| Compound | Space group | System | Theory | Result |
|---|---|---|---|---|
| Ba₂HgCdTe₄ | P2₁/m | temperature: 300, bands: hse06, carriers: electrons, doping: 19 | AMSET (r2SCAN's bands fitted to HSE06's, with spin-orbit coupling) | n-type Seebeck coefficient S (10¹⁹ cm⁻³, 300 K, AMSET) -195 μV/K |
| Rb₂ScInO₄ | P2/m | temperature: 300, carriers: electrons, doping: 19 | AMSET in r2SCAN | n-type Seebeck coefficient S (10¹⁹ cm⁻³, 300 K, AMSET) -141 μV/K |
| half-Heusler ScPtSb | - | - | AMSET in r2SCAN with spin-orbit coupling | n-type Seebeck coefficient S (10¹⁹ cm⁻³, 300 K, AMSET) -462 μV/K |
| Be₂GeO₄ | I4̄2d | temperature: 300, bands: hse06, carriers: electrons, doping: 19 | AMSET (r2SCAN's bands fitted to HSE06's, with spin-orbit coupling) | n-type Seebeck coefficient S (10¹⁹ cm⁻³, 300 K, AMSET) -171 μV/K; n-type PF_max at 300 K calculated with AMSET 3.7 μW/(cm K²); maximum n-type thermoelectric figure of merit at 300 K for an assumed κ_L 0.10 |
| BaMg₂Bi₂ | P3̄m1 | temperature: 300, bands: hse06, carriers: electrons, doping: 19 | AMSET (r2SCAN's bands fitted to HSE06's, with spin-orbit coupling) | n-type Seebeck coefficient S (10¹⁹ cm⁻³, 300 K, AMSET) -109 μV/K; n-type PF_max at 300 K calculated with AMSET 19.2 μW/(cm K²); maximum n-type thermoelectric figure of merit at 300 K for an assumed κ_L 0.24 |
| K₃Cu₃P₂ | R3̄m | temperature: 300, carriers: electrons, doping: 19 | AMSET in r2SCAN | n-type Seebeck coefficient S (10¹⁹ cm⁻³, 300 K, AMSET) -317 μV/K |
| Mg₂GeO₄ | P4₁22 | temperature: 300, bands: hse06, carriers: electrons, doping: 19 | AMSET (r2SCAN's bands fitted to HSE06's, with spin-orbit coupling) | n-type Seebeck coefficient S (10¹⁹ cm⁻³, 300 K, AMSET) -149 μV/K; n-type PF_max at 300 K calculated with AMSET 4.0 μW/(cm K²); maximum n-type thermoelectric figure of merit at 300 K for an assumed κ_L 0.11 |
| ordered Cd₀.₅Zn₀.₅Te | I4̄2d | - | AMSET in r2SCAN with spin-orbit coupling | n-type Seebeck coefficient S (10¹⁹ cm⁻³, 300 K, AMSET) -77 μV/K |